Formula, Functional, Remark, "Ledge diffusion barrier, hopping at the foot of the step [eV]", "Step-descent barrier by hopping, from the upper step edge [eV]", Energy barrier for an adatom at the upper step edge to descend by exchange with a step-edge atom [eV]
"Pt/Ti(0001) (single adatom, B step, triangular microfacet)", PBEsol, the same calculation in r2SCAN+rVV10 missed its lab check on barriers, 0.046, 1.504, 0.276